Computed values

crystal, space group, method, result
TlNpBr6, R-3, r2SCAN+rVV10, electron density of states mass 3.4 m_e; effective density of conduction states at 300 K 1.6e+20 per cm³; distance to the next conduction band of its spin 0.05 eV; distance to the conduction bottom of the other spin 1.01 eV; hole mass 1.6 m_e; hole density of states mass 1.0 m_e
Pa2I8Cl, C2/m, r2SCAN+rVV10, electron density of states mass 2.6 m_e; effective density of conduction states at 300 K 1.1e+20 per cm³; distance to the next conduction band of its spin 0.22 eV; distance to the conduction bottom of the other spin 0.58 eV; hole mass 18 m_e; hole density of states mass 9.3 m_e
RbLaHgTe3, Cmcm, r2SCAN+rVV10, electron density of states mass 0.25 m_e; effective density of conduction states at 300 K 3.2e+18 per cm³; distance to the next conduction band 0.73 eV; hole mass 0.61 m_e; hole density of states mass 0.86 m_e; effective density of valence states at 300 K 2e+19 per cm³
SrMnPF, P4/nmm, r2SCAN, electron density of states mass 6.9 m_e; effective density of conduction states at 300 K 4.5e+20 per cm³; distance to the next conduction band of its spin 0.00 eV; hole mass 0.76 m_e; hole density of states mass 3.4 m_e; effective density of valence states at 300 K 1.6e+20 per cm³
Rb3Ca2NpS6, C2/m, r2SCAN+rVV10, electron density of states mass 4.1 m_e; effective density of conduction states at 300 K 2.1e+20 per cm³; distance to the next conduction band of its spin 0.03 eV; distance to the conduction bottom of the other spin 0.91 eV; hole mass 6.2 m_e; hole density of states mass 4.6 m_e
Rb2AgHCl6, P21/c, r2SCAN+rVV10, electron density of states mass 2.2 m_e; effective density of conduction states at 300 K 8.4e+19 per cm³; distance to the next conduction band 0.04 eV; hole mass 4.3 m_e; hole density of states mass 10 m_e; effective density of valence states at 300 K 8.4e+20 per cm³
Bi2SbS4Cl, C2/m, r2SCAN+rVV10, electron density of states mass 0.17 m_e; effective density of conduction states at 300 K 1.7e+18 per cm³; distance to the next conduction band 0.80 eV; hole mass 0.29 m_e; hole density of states mass 0.44 m_e; effective density of valence states at 300 K 7.3e+18 per cm³
ErCuW2O8, P2/c, r2SCAN, electron density of states mass 4.6 m_e; effective density of conduction states at 300 K 2.4e+20 per cm³; distance to the next conduction band 0.00 eV; hole mass 3.1 m_e; hole density of states mass 3.2 m_e; effective density of valence states at 300 K 1.4e+20 per cm³
Cs2NiAs2, Cmcm, r2SCAN+rVV10, electron density of states mass 1.8 m_e; effective density of conduction states at 300 K 6.2e+19 per cm³; distance to the next conduction band 0.24 eV; hole mass 3.7 m_e; hole density of states mass 6.4 m_e; effective density of valence states at 300 K 4e+20 per cm³
K3InI4, Cmmm, r2SCAN+rVV10, electron density of states mass 1.1 m_e; effective density of conduction states at 300 K 2.8e+19 per cm³; distance to the next conduction band 0.53 eV; hole mass 2.9 m_e; hole density of states mass 8.5 m_e; effective density of valence states at 300 K 6.2e+20 per cm³
CaSe2O5, C2/c, r2SCAN, electron density of states mass 5.2 m_e; effective density of conduction states at 300 K 3e+20 per cm³; distance to the next conduction band 0.30 eV; hole mass 4.4 m_e; hole density of states mass 6.8 m_e; effective density of valence states at 300 K 4.5e+20 per cm³
KFePdO4, P2/m, r2SCAN+U, electron density of states mass 5.9 m_e; effective density of conduction states at 300 K 3.6e+20 per cm³; distance to the next conduction band of its spin 0.00 eV; hole mass 2.3 m_e; hole density of states mass 4.8 m_e; effective density of valence states at 300 K 2.6e+20 per cm³
Ca2PtRhO6, C2/m, r2SCAN, electron density of states mass 14 m_e; effective density of conduction states at 300 K 1.3e+21 per cm³; distance to the next conduction band of its spin 1.31 eV; hole mass 4.5 m_e; hole density of states mass 4.9 m_e; effective density of valence states at 300 K 2.7e+20 per cm³
CdReO4F, C2/m, r2SCAN, electron density of states mass 9.6 m_e; effective density of conduction states at 300 K 7.5e+20 per cm³; distance to the next conduction band 0.10 eV; hole mass 3.5 m_e; hole density of states mass 6.9 m_e; effective density of valence states at 300 K 4.5e+20 per cm³
C16H12NiO12, P-1, r2SCAN+rVV10, electron density of states mass 3.2 m_e; effective density of conduction states at 300 K 1.5e+20 per cm³; distance to the next conduction band of its spin 0.85 eV; distance to the conduction bottom of the other spin 0.00 eV; hole density of states mass 12 m_e; effective density of valence states at 300 K 1.1e+21 per cm³
GaTaO4 (gallium tantalate), C2/m, r2SCAN, electron density of states mass 4.8 m_e; effective density of conduction states at 300 K 2.6e+20 per cm³; distance to the next conduction band 0.31 eV; hole mass 3.6 m_e; hole density of states mass 11 m_e; effective density of valence states at 300 K 8.8e+20 per cm³